Crystal & Symmetry & Functional & Remark & Result \\
\hline
indium gallium vanadium oxide (In3Ga4V9O24) & P-3m1, trigonal & r2SCAN+U & the magnetic order is undecided & net magnetization 0.00 μB/atom \\
Fe4NiPt2 intermetallic & I4/mmm, tetragonal & DFT-r2SCAN & - & net magnetization 1.95 μB/atom \\
AgHf2O6B & C2/c, monoclinic & DFT-r2SCAN & - & net magnetization 0.00 μB/atom \\
Ti2Cr2GaC3 & P63/mmc & DFT-PBEsol & - & D_calc 6.10 g/cc; energy relative to competing phases -7 meV per atom; DOS(EF) 0.55 per eV per atom \\